At the GGA-PBE level, Hf₂TiSnO₈ (No. 71) shows a calculated widest band gap in the vicinity of the Fermi level of 1.971 eV and a calculated energy of the lowest unoccupied state relative to the highest occupied state of 1.971 eV.

According to optB86b-vdW, SiC (silicon carbide) (No. 4) has a DOS near EF (about ±0.4 eV) of 0.163 states/eV per atom.

At the GGA-PBE level, zinc blende Si₀.₅Ge₀.₅ shows a V/N of 22.1 Å3/atom.

At the vdW-DF-C09 level, TiGeSi (No. 44) shows a DOS near EF (about ±0.2 eV) of 0.518 states/eV per atom and an avg. Fermi velocity vF of 5.747 10⁵ m/s.

According to GGA-PBEsol, the chalcopyrite magnesium silicon nitride(110) surface (film thickness 4.9 Å) has a mean nearest-neighbour distance of 1.767 Å, a film thickness measured between the outermost atomic centers of 3.617 Å and a separation of the closest pair of atoms of 1.643 Å.

According to SevenNet-0 (machine-learned potential), the point defect V_Cl (q = 0) in a sheet of CdCl₂ (cadmium(II) chloride) (Cd-rich environment, 36 atoms per supercell) has an E_f of 0.05 eV.

According to r²SCAN, a sheet of TaAsBr (No. 160) (4L) has a DOS near EF (about ±0.2 eV) of 0.954 states/eV per atom.

At the GGA-PBE level, Zr₃C₂N (No. 71) shows a formation energy of -1.25 eV per atom.

At the GGA-PBEsol level, Pb substituting for Ga in SrLaGaO4 (I4mm) (1 in 5) shows a substitution energy of 4.92 eV.

At the r²SCAN level, the point defect Sn_Ge in ordered Ge₀.₂₅Si₀.₇₅ (No. 164) (1/8 substitution) shows a unit-cell edge length a of 3.889 Å, a c-axis length of 12.84 Å, a ⟨dNN⟩ (dopant site, 4-fold coordination) of 2.517 Å and a relative variation of the volume per atom of 1.592 %.

According to PET-OMat-S (machine-learned potential), Ta2W2CN3 (Imm2) has a frequency of the lowest Γ-point optical mode (negative values denote imaginary frequencies) of 135.9 1/cm.

At the PBE+D3(BJ) level, a sheet of As₂Se₃ (arsenic selenide) (No. 14) (1-layer) shows an effective mass of electrons of 0.94 m_e.

According to DFT-LDA, the (100) surface of In2AlN3 (Cmc21) (15.4 Å film) has an IP of 5.40 eV.

At the DFT-LDA level, the Ni₃Al₄(001) surface (No. 12) (film thickness 4.5 Å) (remark: doubtful) shows a DOS near EF (about ±0.2 eV) of 0.580 states/eV per atom.

At the TPSS level, the point defect V_Pb (q = 0) in galena (lead(II) sulfide) (Pb-rich environment, 32 atoms per supercell) (remark: doubtful) shows an E_f of 2.53 eV.

According to HSE06@PBE, the ordered Ga₀.₇₅Al₀.₂₅P₀.₇₅As₀.₂₅(010) surface (No. 8) (film thickness 5.9 Å) has an electron affinity χ of 4.71 eV.

According to GGA-PBEsol, ordered Ga₀.₈Al₀.₂P (No. 160) (remark: without LO-TO splitting) has a maximum zone-center phonon frequency (no LO-TO splitting) of 450 1/cm.

At the GGA-PBE level, a sheet of Ge₅CP₆ shows an electron affinity χ of 4.78 eV.

According to PBE0@PBE, a sheet of WTe₂ (tungsten telluride) (No. 160) (3L) has a calculated lowest direct band-gap energy E_dir of 2.052 eV.

At the HSE level, a (100) film of Ga2O3 (about 12 Å thick) shows an IP of 8.25 eV.

When LaPd2Ge2 (I4/mmm) is measured, a = 4.338, c = 10.063 Å (CeAl2Ga2 type). At the GGA-PBEsol level, LaPd₂Ge₂ (No. 139) shows a unit-cell edge length a of 4.339 Å, a c-axis length of 10.09 Å, a ρ_calc of 8.694 g/cm³, a mean nearest-neighbour distance of 2.669 Å and a separation of the closest pair of atoms of 2.503 Å.

At the GGA-PBEsol level, the point defect Ta_Mo (site 3 of 5) in ordered W₀.₁₂₅Mo₀.₈₇₅N (No. 25) (1/14 substitution) shows a DOS near EF (about ±0.4 eV) of 0.381 states/eV per atom.

According to PET-OMat-S (machine-learned potential), ordered Hf₀.₅Zr₀.₅N (No. 123) has a frequency of the lowest Γ-point optical mode (negative values denote imaginary frequencies) of 169.4 1/cm.

At the DFT-LDA level, a (100) film of LaCoSi (about 8 Å thick (on the ordered crystal's own axes)) shows a calculated electronic band gap of 0.00 eV.

According to GGA-PBEsol, the HfSnO₄(010) surface (No. 11) (film thickness 6.9 Å) has a calculated lowest direct band-gap energy E_dir of 2.817 eV.

At the PBE+D3(BJ) level, a sheet of 1T-PtSe2 (P-3m1) (3 layers) (remark: doubtful) shows a DOS near EF (about ±0.2 eV) of 0.179 states/eV per atom.

At the revPBE level, a (001) film of AlN (about 8 Å thick, with Ga for the outermost Al) shows an electron affinity χ of 3.25 eV.

According to GGA-PBEsol, the Cu3Au-type ZrIr₃(111) surface (film thickness 6.9 Å) has a workfunction of 5.13 eV.

At the MACE-MPA-0 (machine-learned potential) level, ordered MgSi₀.₅Ge₀.₅O₃ (No. 8) shows a polycrystalline transverse sound velocity of 4.388 km/s and a θD^el of 654.0 K.

At the PBE+U level, Be2Cd2Se3Te (Pmm2) shows an effective mass of electrons of 0.13 m_e.

According to PET-OMat-S (machine-learned potential), Be₂BiI (No. 156) (remark: doubtful: it relaxed to a cell whose proportions differ from the given one's by over 8%) has a V/N of 28.7 Å3/atom.

According to PBE+D3, the point defect N_O (site 3 of 6) in MgZn₅O₆ (No. 156) (16.7% N-doped) has a calculated energy of the lowest unoccupied state relative to the highest occupied state of 0.000 eV.